DFT results

We ran LDA on Ge₂BiSb₃Se₈ [Pm, No. 6] and found that its near-Fermi-level density of states (DOS, window half-width ≈ 0.4 eV) is 0.360 states/eV per atom. We ran PBEsol on ZrHf₅N₆ [P2/m, No. 10] and found that its near-Fermi-level density of states (DOS, window half-width ≈ 0.4 eV) is 0.291 states/eV per atom. When Mg3CdCu4O8 [Pm] is calculated with PBEsol, the near-Fermi-level density of states (DOS, window half-width ≈ 0.4 eV) is 0.629 states/eV per atom, the spin polarization near the Fermi level is -9.05 % and the maximum site-projected spin moment is 0.285 μ_B. When Sn₂HgAu₉ [C2, No. 5] ((001) biaxial strain, ε∥ = +3%, ε⊥ = 0) is calculated with LDA, the near-Fermi-level density of states (DOS, window half-width ≈ 0.4 eV) is 0.305 states/eV per atom. We ran PBE+D3 on SiAs₂ [Pa3̄, No. 205] (with the lattice vectors of SiP₂) and found that its near-Fermi-level density of states (DOS, window half-width ≈ 0.4 eV) is 0.144 states/eV per atom, its Hill shear modulus is 83.71 GPa, its Young's modulus (Voigt–Reuss–Hill average) is 217.0 GPa, its c11 is 277.3 GPa, its c12 is 127.7 GPa and its c44 is 90.23 GPa. When ordered CuS₀.₅Se₀.₅ [P3m1, No. 156] ((0001) biaxial strain, ε∥ = +2%, ε⊥ = 0) is calculated with LDA, the near-Fermi-level density of states (DOS, window half-width ≈ 0.4 eV) is 0.339 states/eV per atom, the energy difference ΔE with respect to the unstrained lattice is 9.281 meV per atom and the average in-plane stress (tensile positive) is 3.935 GPa. When ordered HfW₀.₅Mo₁.₅N₃ [P3m1, No. 156] (under an applied pressure of 6 GPa) is calculated with TPSS, the near-Fermi-level density of states (DOS, window half-width ≈ 0.4 eV) is 0.387 states/eV per atom. When AlZr₃Hf₃Ge [R3̄, No. 148] (with the lattice vectors of Hf₃Zr₃AlSn) is calculated with LDA, the near-Fermi-level density of states (DOS, window half-width ≈ 0.4 eV) is 1.170 states/eV per atom.